Computed values

PET-OMat-S (machine-learned potential) run on orthorhombic Rb2TeSe2 [Cmc21, #36] finished: heat of formation = -0.83 eV atom⁻¹
DFT-r2SCAN run on monoclinic Ag2Zn3Ga2(001) [C2/m, #12], 6.5 Å film finished: mean nearest-neighbour (NN) spacing = 2.627 Å, film thickness measured between the outermost atomic centers = 5.330 Å, minimum distance between any two atoms = 2.592 Å
DFT-PBEsol run on orthorhombic Pu2Pt(001) [Pnma, #62], 18.4 Å film finished: density of states within about 0.2 eV of the Fermi energy = 4.108 states/eV per atom, spin polarization near E_F = 87.88 %, maximum local spin moment = 5.192 μ_B
vdW-DF2 run on Ga8PAs4Sb3 [R3m], neutral Sb vacancy (site 2 of 3), 48-atom cell (remark: doubtful) finished: cell spin magnetic moment = 0.066 μ_B, maximum local spin moment = 0.005 μ_B
EAM (force field) run on orthorhombic CoNi3Cu2 [Pmn21, #31] finished: VRH shear modulus G = 68.21 GPa, E_VRH = 177.3 GPa, polycrystalline Poisson's ratio ν (Hill average) = 0.299, longitudinal sound velocity v_l (polycrystalline) = 5.191 km s⁻¹, transverse wave speed c_T in a polycrystalline solid = 2.777 km s⁻¹, Θ_D (elastic) = 411.1 K
MACE-MPA-0 (machine-learned potential) run on tetragonal HfGeSe(100) [P4/nmm, #129], 7.4 Å film finished: surface formation energy = 1.14 J/m²
DFT-r2SCAN run on triclinic CuWO4, Rh-for-Cu substitution (Rh_Cu), 1 in 4 (remark: not the ground state) finished: cell length a = 4.630 Å, cell length b = 4.915 Å, c-axis lattice parameter = 5.756 Å, average nearest-neighbor distance at the 4-coordinate dopant site = 2.015 Å, relative change in volume per atom = -2.000 %
PET-MAD-S 1.6 (machine-learned potential) run on cubic Lu4Ru7Ge6 [Im-3m, #229], neutral Ru vacancy (V_Ru) (4-fold site), 34-atom cell, from the pure elements finished: formation energy E_f = 1.45 eV
HSE12s run on tetragonal TiNbV(110) [P4/nmm, #129], 6.7 Å film (remark: doubtful: it includes the strain energy of another functional's geometry) finished: surface formation energy = 2.30 J/m²
TASK run on tetragonal BaCaPb(101) [P4/nmm, #129], 8.9 Å film finished: computed band gap = 0.35 eV
PBEsol+SOC run on Eu2RuH6 [Fm-3m] finished: maximum local spin moment = 6.549 μ_B, largest absolute orbital contribution to an atom's magnetic moment = 0.300 μ_B
rev-vdW-DF2 run on hexagonal Mg2PdAl(0001) [P63/mmc, #194], 4.3 Å film (remark: doubtful: it includes the strain energy of another functional's geometry) finished: surface formation energy = 0.94 J/m²